formula, symmetry, method, result
Ca9In2O12, P-1, r2SCAN meta-GGA, D_calc 4.07 g/cc; formation energy ΔEcp relative to the most competing phases 38 meV per atom; cohesive energy per atom 5.40 eV per atom
Li3BiMg2O6, Fddd, r2SCAN+rVV10, D_calc 5.29 g/cc; formation energy ΔEcp relative to the most competing phases -7 meV per atom; cohesive energy per atom 4.50 eV per atom
Sc2TaNb20S40, P-1, r2SCAN meta-GGA, D_calc 4.60 g/cc; cohesive energy per atom 5.53 eV per atom; total DOS at the Fermi energy 0.393 per eV per atom
Li4FeNb3O12, R3, r2SCAN meta-GGA, D_calc 4.56 g/cc; formation energy ΔEcp relative to the most competing phases 41 meV per atom; cohesive energy per atom 5.67 eV per atom